Q: What does DFT (r2SCAN) give for the (010) surface of LaNaPb2Se5Sn in #8?
A: The E_surf is 0.24 J/m².

Task: estimate the hybrid DFT (HSE06) result for AlIrSi6 in #148.
Answer: calculated electronic band gap 0.91 eV